GGA-PBEsol gives a neutral Si vacancy (next to 2 C) in Si2CGe (space group Pmm2) (32-atom cell) a density of states within about 0.4 eV of the Fermi energy of 0.203 states/eV per atom.